DFT results

SiH₄ adsorbed on Si-terminated PtSi(011) (axes b < a < c) precovered with 17.7 Pt per nm² (1.58 nm² surface supercell) was studied in rev-vdW-DF2 (remark: an adsorbed state may be short-lived; it may split as it lands), where its q_Bader(ads) equals 0.05 e, its adsorption-induced work function change equals -0.20 eV and its highest unscaled harmonic adsorbate frequency ω_max equals 2189 cm⁻¹. NH2 adsorbed on α-cristobalite SiO2(101) with 4.9 Cl per nm² (coverage 0.61 per nm², intact) was studied in r2SCAN+rVV10 (remark: at best metastable, as a reacted form is lower in r2SCAN+rVV10), where its total Bader charge summed over the adsorbate atoms, net of nuclear charge equals -0.13 e, its shift in the local vacuum level above the surface upon adsorption equals -0.44 eV and its adsorbate magnetic moment, Hirshfeld spin analysis, magnitude equals 0.75 μB. Within r2SCAN+rVV10, HBr adsorbed on the clean β-Si₃N₄(101̄0) surface (0.76 intact molecules per nm²) (remark: at best metastable, as a reacted form is lower in r2SCAN+rVV10) is found to have a total Bader charge summed over the adsorbate atoms, net of nuclear charge of 0.10 e and a shift in the local vacuum level above the surface upon adsorption of -0.69 eV. Within r2SCAN+rVV10, GaMe3 adsorbed on GaAs(100)-(2×2), ending in As dimers with one H each (0.78 intact molecules per nm²) is found to have a total Bader charge summed over the adsorbate atoms, net of nuclear charge of -0.13 e and a shift in the local vacuum level above the surface upon adsorption of 0.25 eV. CH₃O adsorbed on the Mo(110) surface precovered with 3.6 × 10^14 PF₃/cm² (1.12 nm² surface supercell) was studied in rev-vdW-DF2, where its q_Bader(ads) equals -0.54 e, its adsorption-induced work function change equals -0.13 eV and its highest unscaled harmonic adsorbate frequency ω_max equals 3059 cm⁻¹. CCHC on Ir(100) was studied in rev-vdW-DF2, where its q_Bader(ads) equals -0.53 e, its work-function difference between the surface with and without the adsorbate, one adsorbate per 1.19 nm² equals -0.39 eV and its highest unscaled harmonic adsorbate frequency ω_max equals 3094 cm⁻¹. SiHI₂ on Si-terminated CoSi₂(111) with a preadsorbed PF₃ density of 1.8 × 10¹⁴ cm⁻² (1.12 nm² surface supercell) was studied in rev-vdW-DF2, where its q_Bader(ads) equals -0.04 e, its adsorption-induced work function change equals 0.12 eV and its highest unscaled harmonic adsorbate frequency ω_max equals 2086 cm⁻¹. Within r2SCAN+rVV10, RuCp2 adsorbed on hydroxylated α-Al2O3(1-102), with 4.1 terminal OH and 4.1 bridging OH per nm² (coverage 0.82 per nm², intact) is found to have a total Bader charge summed over the adsorbate atoms, net of nuclear charge of 0.02 e and a shift in the local vacuum level above the surface upon adsorption of -0.24 eV. Within rev-vdW-DF2, SiI₃ adsorbed on Ni-terminated δ-Ni₂Si(100) (axes b < a < c) precovered with 13.4 Si per nm² (1.05 nm² surface supercell) (remark: the surface itself rearranges) is found to have a q_Bader(ads) of -0.22 e, an adsorption-induced work function change of -0.12 eV and a highest unscaled harmonic adsorbate frequency ω_max of 372 cm⁻¹. Within r2SCAN+rVV10, PH3 adsorbed on bare TiC(100) (coverage 0.82 per nm², intact) (remark: at best metastable, as a reacted form is lower in r2SCAN+rVV10) is found to have a total Bader charge summed over the adsorbate atoms, net of nuclear charge of 0.01 e and a work function change upon adsorption of -0.41 eV. Within rev-vdW-DF2, SiHCl3 adsorbed on Ni/Si-terminated NiSi(111) precovered with 1.9 acac per nm² (1.54 nm² cell, acac: acetylacetonate) is found to have a q_Bader(ads) of -0.04 e, an adsorption-induced work function change of 0.19 eV and a highest unscaled harmonic adsorbate frequency ω_max of 2242 cm⁻¹. SiMe3(NMe2) adsorbed on bare diamond(100), with symmetric dimers (2×1) (0.99 intact molecules per nm²) was studied in r2SCAN+rVV10 (remark: a lower magnetic state wasn't used; at best metastable, as a reacted form is lower in r2SCAN+rVV10), where its total Bader charge summed over the adsorbate atoms, net of nuclear charge equals 0.04 e and its shift in the local vacuum level above the surface upon adsorption equals -0.43 eV. SiH₃N(CH₃)₂* on Si-terminated C54-TiSi₂(111) precovered by Ti* at 17.6 nm⁻² (1.36 nm² surface supercell) was studied in rev-vdW-DF2 (remark: the program warned about an electronic state; an adsorbed state may be short-lived; it may split as it lands), where its q_Bader(ads) equals -1.42 e, its adsorption-induced work function change equals -0.13 eV and its highest unscaled harmonic adsorbate frequency ω_max equals 2974 cm⁻¹. Al(CH₃)₂ adsorbate on RuAl(100) (Al termination) precovered with acetylacetonate at 2.5 nm⁻² (1.61 nm² cell, acac: acetylacetonate) was studied in rev-vdW-DF2, where its q_Bader(ads) equals 0.56 e, its adsorption-induced work function change equals 0.03 eV and its highest unscaled harmonic adsorbate frequency ω_max equals 3006 cm⁻¹. Within r2SCAN+rVV10, MeOH adsorbed on bare zinc-blende ZnS(110) (0.82 intact molecules per nm²) is found to have a total Bader charge summed over the adsorbate atoms, net of nuclear charge of 0.02 e and a shift in the local vacuum level above the surface upon adsorption of -0.53 eV. SiH₄* on NbSi₂(101̄2) (Si-terminated) with 5.2 I per nm² pre-adsorbed (1.53 nm² surface supercell) was studied in rev-vdW-DF2 (remark: the layer rearranges into a higher form than its reference, and a lower one may exist), where its q_Bader(ads) equals -0.62 e, its adsorption-induced work function change equals 0.11 eV and its highest unscaled harmonic adsorbate frequency ω_max equals 2168 cm⁻¹. cyclohexa-1,3-diene on Rh(111) bearing 3.0 preadsorbed CH₂CHCH₂ per square nanometre (1.01 nm² cell, chd: 1,3-cyclohexadiene) was studied in rev-vdW-DF2 (remark: the layer rearranges into a higher form than its reference, and a lower one may exist), where its q_Bader(ads) equals -0.25 e, its adsorption-induced work function change equals -0.23 eV and its highest unscaled harmonic adsorbate frequency ω_max equals 3061 cm⁻¹. Within r2SCAN+rVV10, BCl₃/InP(100)-(2×2), P dimers with one H apiece (0.72 intact molecules per nm²) is found to have a total Bader charge summed over the adsorbate atoms, net of nuclear charge of -0.40 e and a shift in the local vacuum level above the surface upon adsorption of 0.80 eV. CH3 adsorbed on Ru/Si-terminated CsCl-type RuSi(110) precovered with 16.5 Ru per nm² (0.97 nm² surface supercell) was studied in rev-vdW-DF2 (remark: the program warned about an electronic state), where its q_Bader(ads) equals -0.21 e, its adsorption-induced work function change equals -0.38 eV and its highest unscaled harmonic adsorbate frequency ω_max equals 2995 cm⁻¹. Within rev-vdW-DF2, atomic tantalum adsorbed on the Si-terminated (101̄2) surface of TaSi₂ with 5.2 preadsorbed chlorine atoms per nm² (1.53 nm² surface supercell) (remark: the surface itself rearranges) is found to have a q_Bader(ads) of 0.64 e, an adsorption-induced work function change of -0.09 eV and a highest unscaled harmonic adsorbate frequency ω_max of 162 cm⁻¹. SiH₃SiHSiH₃(ads) on Si-terminated t-MoSi₂(112) (Cl precoverage = 8.1 nm⁻²) (1.24 nm² surface supercell) was studied in rev-vdW-DF2 (remark: the surface itself rearranges; the layer rearranges into a higher form than its reference, and a lower one may exist; the layer has a lower arrangement that the search missed; may include a further rebuilding of the surface), where its q_Bader(ads) equals 0.22 e, its adsorption-induced work function change equals -0.07 eV and its highest unscaled harmonic adsorbate frequency ω_max equals 2215 cm⁻¹. an adsorbed H atom on the Al-terminated Al₃Ti(110) surface precovered with 3.6 N(CH₃)₂/nm² (1.4 nm² surface supercell) was studied in rev-vdW-DF2, where its q_Bader(ads) equals -0.77 e, its adsorption-induced work function change equals -0.01 eV and its highest unscaled harmonic adsorbate frequency ω_max equals 1370 cm⁻¹. Within rev-vdW-DF2, Cu(P(CH3)3) adsorbed on Al-terminated θ-CuAl2(001) precovered with 10.9 Al per nm² (1.83 nm² surface supercell) is found to have a q_Bader(ads) of -1.03 e, an adsorption-induced work function change of -0.67 eV and a highest unscaled harmonic adsorbate frequency ω_max of 3026 cm⁻¹. Cl adatom on Si-terminated NiSi₂(111) at an Si precoverage of 10.4 nm⁻² (1.15 nm² surface supercell) was studied in rev-vdW-DF2, where its q_Bader(ads) equals -0.74 e, its adsorption-induced work function change equals 0.01 eV and its highest unscaled harmonic adsorbate frequency ω_max equals 330 cm⁻¹. MoO₂Cl₂* on Mo₃Si(110) (Si-terminated) with 14.8 H per nm² pre-adsorbed (1.35 nm² surface supercell) was studied in rev-vdW-DF2 (remark: the layer rearranges into a higher form than its reference, and a lower one may exist; an adsorbed state may be short-lived), where its q_Bader(ads) equals -2.58 e, its adsorption-induced work function change equals 0.12 eV and its highest unscaled harmonic adsorbate frequency ω_max equals 683 cm⁻¹. Within r2SCAN+rVV10, SiMe3(NMe2) adsorbed on a free monolayer of MoSe2 (0.66 intact molecules per nm²) is found to have a total Bader charge summed over the adsorbate atoms, net of nuclear charge of -0.01 e and a shift in the local vacuum level above the surface upon adsorption of -0.19 eV. Within rev-vdW-DF2, atomic chlorine on the silicon-terminated (112) face of tetragonal WSi₂ precovered with oxygen at 14.5 atoms/nm² (1.24 nm² surface supercell) (remark: the surface itself rearranges; the layer rearranges into a higher form than its reference, and a lower one may exist; the layer has a lower arrangement that the search missed; may include a further rebuilding of the surface) is found to have a q_Bader(ads) of -0.73 e, an adsorption-induced work function change of -0.11 eV and a highest unscaled harmonic adsorbate frequency ω_max of 386 cm⁻¹. Within r2SCAN+rVV10, SiH2(NHtBu)2 adsorbed on fluorinated bixbyite Y2O3(111), with 3.1 bridging F per nm² (0.52 intact molecules per nm²) is found to have a total Bader charge summed over the adsorbate atoms, net of nuclear charge of 0.06 e and a shift in the local vacuum level above the surface upon adsorption of -0.08 eV. Within r2SCAN+rVV10, C₂H₄ on θ-TaN(0001) capped by one full layer of NH standing in for the next N layer (1.12 intact molecules per nm²) (remark: an idealized termination) is found to have a total Bader charge summed over the adsorbate atoms, net of nuclear charge of -0.01 e and a work function change upon adsorption of 0.01 eV. Within rev-vdW-DF2, Co(iPr-amd)2 adsorbed on Co/Si-terminated CoSi(100) precovered with 2.6 CH3 per nm² (1.56 nm² cell, iPr-amd: N,N'-diisopropylacetamidinate) (remark: a bond is so stretched that an adsorbate may be little more than its pieces) is found to have a q_Bader(ads) of -1.09 e, an adsorption-induced work function change of -0.94 eV and a highest unscaled harmonic adsorbate frequency ω_max of 3130 cm⁻¹. Mo(CO)₆ on hydroxylated β-phase Ga₂O₃(010), 5.8 terminal and 5.8 bridging OH per nm² (0.73 intact molecules per nm²) was studied in r2SCAN+rVV10, where its total Bader charge summed over the adsorbate atoms, net of nuclear charge equals -0.01 e and its shift in the local vacuum level above the surface upon adsorption equals 0.01 eV. OH on GaN(0001) with H bonded to the outermost Ga layer, one free Ga site per four (0.95 intact molecules per nm²) was studied in r2SCAN+rVV10 (remark: a self-trapped state could be lower; the gap nearly closes, so it's sensitive to the cell and method; the slab has an unscreened polarization field; at best metastable, as a reacted form is lower in r2SCAN+rVV10; a bond of the surface opens), where its total Bader charge summed over the adsorbate atoms, net of nuclear charge equals -0.64 e, its shift in the local vacuum level above the surface upon adsorption equals 0.23 eV and its adsorbate magnetic moment, Hirshfeld spin analysis, magnitude equals 0.03 μB.